Computed values

Mn₃WO₈ (P2) was studied in r2SCAN (remark: not the ground state; doubtful: the average over energy may be far from the value at the Fermi level itself, and can even change the other way), where its electronic density of states near the Fermi level (within about 0.4 eV) equals 0.223 states/eV per atom.
Within HSE06, Co₆PtGe₄ (P3m1) (biaxially strained by +3% in the (0001) plane, cell otherwise fixed) (remark: doubtful: this method may have relaxed the cell to another structure than the given one) is found to have an electronic density of states near the Fermi level (within about 0.4 eV) of 0.308 states/eV per atom, a spin polarisation near the Fermi level of -15.15 %, a largest on-site spin moment of 2.048 Bohr magnetons, a ΔE vs. the undeformed cell of 21.31 meV atom⁻¹ and an avg. in-plane stress (+ = tension) of 6.868 GPa.
HfVSn2S8 (P3m1) (-0.5% biaxial strain in the (0001) plane) was studied in r2SCAN+D3(BJ), where its electronic density of states near the Fermi level (within about 0.4 eV) equals 0.232 states/eV per atom, its spin polarisation near the Fermi level equals 83.58 %, its largest on-site spin moment equals 1.307 Bohr magnetons, its ΔE vs. the undeformed cell equals 0.508 meV atom⁻¹ and its avg. in-plane stress (+ = tension) equals -0.764 GPa.
Within PBEsol, Ta2MoWCo8 (P-4m2) is found to have an electronic density of states near the Fermi level (within about 0.4 eV) of 1.596 states/eV per atom.
Within r2SCAN, Ga2SbP3 (P3m1) is found to have an electronic density of states near the Fermi level (within about 0.4 eV) of 0.238 states/eV per atom.
Within HSE06+D3(BJ), ordered PtS₁.₂₅Te₀.₇₅ (Pm) is found to have an electronic density of states near the Fermi level (within about 0.4 eV) of 0.140 states/eV per atom.
Hf₂Zr₂Pt₃Au (Fmm2) was studied in PBEsol, where its electronic density of states near the Fermi level (within about 0.4 eV) equals 0.837 states/eV per atom.
Within BEEF-vdW, IrBiO₄ (C2/c) is found to have an electronic density of states near the Fermi level (within about 0.4 eV) of 0.625 states/eV per atom.
Within r2SCAN, SrAuGa (Pnma) is found to have an electronic density of states near the Fermi level (within about 0.4 eV) of 0.513 states/eV per atom.
Y2Ru3RhB4C2 (C222) was studied in TM (remark: doubtful: the average over energy may be far from the value at the Fermi level itself, and can even change the other way), where its electronic density of states near the Fermi level (within about 0.4 eV) equals 0.691 states/eV per atom.
Within TASK, CoPt₄Ni₃Si₄ (Pm) ((001) plane strained biaxially by +3%) is found to have an electronic density of states near the Fermi level (within about 0.4 eV) of 0.310 states/eV per atom.
Co5GaC2 (Immm) (+1% biaxial strain in the (001) plane) was studied in HSE06, where its electronic density of states near the Fermi level (within about 0.4 eV) equals 0.250 states/eV per atom, its spin polarisation near the Fermi level equals -7.78 % and its largest on-site spin moment equals 1.982 Bohr magnetons.